Computed values

BaBiInO₆Sr (P4₂/nnm, no. 134) by r²SCAN → me* (DOS) 0.34 mₑ, Nc at 300 K 4.9e+18 per cm³, energy offset of the second conduction band from the first 2.33 eV, valence-band hole effective mass 1.9 mₑ, hole DOS mass mdh 3.1 mₑ, hole effective density of states (Nv) at 300 K 1.4e+20 per cm³
CsH₂I (Pmmn, no. 59) by r2SCAN+rVV10 → me* (DOS) 1.4 mₑ, Nc at 300 K 4.3e+19 per cm³, energy offset of the second conduction band from the first 0.38 eV, valence-band hole effective mass 2.7 mₑ, hole DOS mass mdh 7.1 mₑ, hole effective density of states (Nv) at 300 K 4.8e+20 per cm³